First-principles data

tetragonal UOI4 in I4/m, tetragonal by scattering in proportion to the density of states in r²SCAN with spin-orbit coupling -> Seebeck coefficient without doping at 600 K, with scattering in proportion to the density of states 139 μV/K, Seebeck coefficient with 10²⁰ electrons per cm³ at 600 K, with scattering in proportion to the density of states 162 μV/K, Seebeck coefficient with 10²⁰ holes per cm³ at 600 K, with scattering in proportion to the density of states 111 μV/K
orthorhombic Cu2ZnGeTe4 in Pmm2, orthorhombic, temperature: 600 by scattering in proportion to the density of states in r²SCAN with spin-orbit coupling -> Seebeck coefficient without doping at 600 K, with scattering in proportion to the density of states -10 μV/K
rhombohedral Y2SiCl2 in R-3m, rhombohedral, temperature: 600, bands: hse06 by Boltzmann transport with scattering in proportion to the density of states (r²SCAN's bands fitted to HSE06's, with spin-orbit coupling) -> Seebeck coefficient without doping at 600 K, with scattering in proportion to the density of states -251 μV/K
monoclinic dimercury oxide (Hg2O) in C2/c, monoclinic, temperature: 600 by scattering in proportion to the density of states in r²SCAN with spin-orbit coupling -> Seebeck coefficient without doping at 600 K, with scattering in proportion to the density of states -399 μV/K